We ran MACE-MPA-0 (machine-learned potential) on cubic K2HfRuO6 (Fm-3m) and found that its lowest optical phonon at the zone centre (negative if imaginary) is 143.8 cm⁻¹.
When tetragonal Ag4NiZn3 (P4/mmm) is calculated with PBEsol, the lowest optical phonon at the zone centre (negative if imaginary) is 64.41 cm⁻¹.
We ran LDA on Zn2SeTe (P4/mmm) and found that its lowest optical phonon at the zone centre (negative if imaginary) is -61.20 cm⁻¹.
When Sr2Au3Ge (R-3m) is calculated with PBEsol, the lowest optical phonon at the zone centre (negative if imaginary) is 44.83 cm⁻¹.
We ran r2SCAN on Cd3HgZn2Te6 (P3m1) and found that its lowest optical phonon at the zone centre (negative if imaginary) is 18.11 cm⁻¹, its mean lattice thermal conductivity at 300 K is 2.079 W/(m K), its lattice thermal conductivity across the c axis at 300 K is 2.375 W/(m K) and its mean lattice thermal conductivity at 300 K with a single isotope of each element is 2.101 W/(m K).
We ran PBEsol on monoclinic Cu3AsO2Se2 (C2) and found that its lowest optical phonon at the zone centre (negative if imaginary) is 52.99 cm⁻¹.
Measurements on AgAlS2 (chalcopyrite, I-42d) find a refractive index of 2.3. When AgAlS2 (P3m1) is calculated with AM05, the lowest optical phonon at the zone centre (negative if imaginary) is 41.18 cm⁻¹, the mean electronic relative permittivity is 7.925, the long-wavelength refractive index (mean over directions) is 2.815 and the birefringence (extraordinary less ordinary index) is 0.178.
When WMo2S2Se4 (Cm) is calculated with PET-MAD-S 1.6+D3(BJ) (machine-learned potential), the lowest optical phonon at the zone centre (negative if imaginary) is 94.15 cm⁻¹.
We ran PBEsol on Hf2MoIn (P4/mmm) and found that its lowest optical phonon at the zone centre (negative if imaginary) is 91.99 cm⁻¹, its resistivity from phonons at 300 K (in the basal plane) is 25.94 μΩ cm, its resistivity from phonons at 300 K (along c) is 38.45 μΩ cm, its electron-phonon coupling constant λ is 0.475 and its electrons' mean free path at 300 K is 6.049 nm.
We ran r2SCAN on Pb3CdS2Se2 (R3m) (-4.5% uniaxial strain along [11-20]) and found that its lowest optical phonon at the zone centre (negative if imaginary) is 31.67 cm⁻¹.
When monoclinic ordered InSb0.75P0.25 (Cm) (uniaxial strain ∥ [001]: -1%) is calculated with SevenNet-l3i5 (machine-learned potential), the lowest optical phonon at the zone centre (negative if imaginary) is 31.30 cm⁻¹.
We ran PET-OMAD-S (machine-learned potential) on orthorhombic NbVMo2 (Imm2) and found that its lowest optical phonon at the zone centre (negative if imaginary) is 187.0 cm⁻¹.
We ran rVV10 on rhombohedral H3SBr (R3m) and found that its lowest optical phonon at the zone centre (negative if imaginary) is 120.7 cm⁻¹.
We ran r2SCAN on monoclinic Sr4AsSbBr2 (P2/m) and found that its lowest optical phonon at the zone centre (negative if imaginary) is 38.14 cm⁻¹.
When tetragonal CdIn2Te4 (I4/m) is calculated with PBEsol+D3(BJ), the lowest optical phonon at the zone centre (negative if imaginary) is 36.12 cm⁻¹.
We ran r2SCAN on β-CoAl (shear strain of +3% between the [001] and [110] directions) and found that its lowest optical phonon at the zone centre (negative if imaginary) is 326.9 cm⁻¹.
When trigonal Ge5Si2C (P3m1) (ε = +1.5% along [11-20], all other strain components zero) is calculated with SevenNet-0 (machine-learned potential), the lowest optical phonon at the zone centre (negative if imaginary) is 51.43 cm⁻¹.
When orthorhombic CuGeO3 (Pmma) is calculated with MACE-MPA-0+D3(BJ) (machine-learned potential) (remark: not the ground state), the lowest optical phonon at the zone centre (negative if imaginary) is 56.68 cm⁻¹.
When orthorhombic AlNb5 (Cmmm) (P = 7.5 GPa) is calculated with PBEsol, the lowest optical phonon at the zone centre (negative if imaginary) is 109.7 cm⁻¹.
We ran PBEsol on rhombohedral CdSiF6 (R-3) (biaxial ε_∥ = -1%, (10-10) plane) and found that its lowest optical phonon at the zone centre (negative if imaginary) is 110.4 cm⁻¹.
When tetragonal BAl4As4Sb (I-4m2) (shear strain of +4.5% between the [100] and [001] directions) is calculated with vdW-DF2, the lowest optical phonon at the zone centre (negative if imaginary) is 59.13 cm⁻¹.
We ran PBEsol on tetragonal Ba2AgCuS4 (P4/mmm) and found that its lowest optical phonon at the zone centre (negative if imaginary) is 52.07 cm⁻¹.
As measured, unstrained BAs (F-43m) has a thermal conductivity of 1000 W/(m K). As measured, unstrained BAs (zincblende, F-43m) has a thermal conductivity of 1260 W/(m K) (single crystal, 298 K, isotopically pure 10B, highest of many spots, time-domain thermoreflectance). When zincblende BAs (uniaxial strain ∥ [001]: +2%) is calculated with PBEsol, the lowest optical phonon at the zone centre (negative if imaginary) is 682.8 cm⁻¹, the mean lattice thermal conductivity at 300 K is 1166 W/(m K), the lattice thermal conductivity across the c axis at 300 K is 1162 W/(m K), the lattice thermal conductivity along the c axis at 300 K is 1175 W/(m K) and the mean lattice thermal conductivity at 300 K with a single isotope of each element is 1340 W/(m K).
When hexagonal GaBNAs (P-6m2) is calculated with MACE-MPA-0+D3(BJ) (machine-learned potential) (remark: doubtful: it relaxed to a cell whose proportions differ from the given one's by over 8%), the lowest optical phonon at the zone centre (negative if imaginary) is -195.6 cm⁻¹.